Within r2SCAN meta-GGA, antifluorite lithium polonide is found to have a mean electronic dielectric constant ε∞ of 5.278, a polarization-averaged long-wavelength refractive index of 2.297 and a birefringence (ne − no) of 0.000.